First-principles data

At the r²SCAN level, barium palladium tin phosphide (BaPd4SnP2) (P4/mmm, no. 123) shows a Ba 5d PDOS at EF (states/eV/Ba atom) of 0.33, a Pd 4d PDOS at EF (states/eV/Pd atom) of 0.48, a Sn 5s PDOS at EF (states/eV/Sn atom) of 0.11, a Sn 5p PDOS at EF (states/eV/Sn atom) of 0.51 and a P 3p PDOS at EF (states/eV/P atom) of 0.71.

According to r²SCAN, scandium tantalum germanide (ScTaGe) (I4/mmm, no. 139) has a Sc 3d PDOS at EF (states/eV/Sc atom) of 0.85, a Ta 5d PDOS at EF (states/eV/Ta atom) of 0.74, a Ge 4s PDOS at EF (states/eV/Ge atom) of 0.008 and a Ge 4p PDOS at EF (states/eV/Ge atom) of 0.24.

At the r²SCAN level, Sr2Au3Sn5 (Ibam) shows a Sr 4d PDOS at EF (states/eV/Sr atom) of 0.28, an Au 5d PDOS at EF (states/eV/Au atom) of 0.10, a Sn 5s PDOS at EF (states/eV/Sn atom) of 0.068 and a Sn 5p PDOS at EF (states/eV/Sn atom) of 0.41.

According to r²SCAN, MgZr5Sn3 intermetallic (P63/mcm, no. 193) has a Zr 4d PDOS at EF (states/eV/Zr atom) of 1.17, a Sn 5s PDOS at EF (states/eV/Sn atom) of 0.016 and a Sn 5p PDOS at EF (states/eV/Sn atom) of 0.15.